Crystal; Space group; Method; Colour parameter L*; a*; CIE b*; CIELAB chroma C*
monoclinic Rh₂CoTe₆; C2/m; r²SCAN+rVV10; 79; -2; 1; 3
tetragonal Ga₂Ag₄Sr; P4₂/mnm; DFT-r2SCAN; 85; 0.00; 2; 2
orthorhombic Ga₁₀NiPr₃; Pmmm; DFT-r2SCAN; 79; 1; 2; 3
monoclinic AlY₆Se₃S₂; C2/m; DFT-r2SCAN; 67; 4; 11; 11
orthorhombic SnIn₂MgBa; Imm2; DFT-r2SCAN; 81; -3; 1; 3
tetragonal Ga₂AgCa₆; P4₂/mnm; DFT-r2SCAN; 85; 2; 2; 2
La2Ir4GaGe3; P-4m2; DFT-r2SCAN; 75; -1; 4; 4
ScPt2; Pnma; DFT-r2SCAN; 77; 1; 4; 4
orthorhombic Zn₉Cu₂Ca₃; Immm; DFT-r2SCAN; 88; -1; 7; 7
monoclinic GaAg₅Te₆; C2/m; r²SCAN+rVV10; 69; 4; 7; 8
tetragonal Al₅NiLa; P4/mmm; DFT-r2SCAN; 79; -3; -4; 5
La2NiGa7; P4mm; DFT-r2SCAN; 81; 0.00; 2; 2